DFT results

Calculations on Cd₂HgZnS₄ (Cm) with MACE-MPA-0 (machine-learned potential) yield a bulk modulus of 53 GPa.
With r2SCAN, we obtain for BaV2O5 (C2/m) a mean distance from the V site to its first shell of neighbours of 1.938 Å.
With PBEsol, we obtain for V₄TiC₅ (R-3m) (pressure: 1.5 GPa) a calculated band gap of 0.00 eV.
With PBEsol, we obtain for Y2Ag2Ga3 (C2/m) a density of states within about 0.2 eV of the Fermi level of 0.428 states/eV per atom.